Simulation summary

compound  space group  case  functional  defect formation energy [eV]
GaAs  R-3m, no. 166  neutral Ga-site vacancy (VGa), supercell of 28 atoms, under arsenic-rich conditions  DFT (r2SCAN)  1.93
MgCd4ZnSe6  Cm  neutral Mg interstitial, 36-atom cell, from the pure elements  DFT (r2SCAN)  0.52